DFT results

* Sr3Ca2Sb3 [P63/mcm], neutral O interstitial, 32-atom cell: HSE06 mean density of states in a window of roughly ±0.4 eV centred on E_F 0.182 states/eV per atom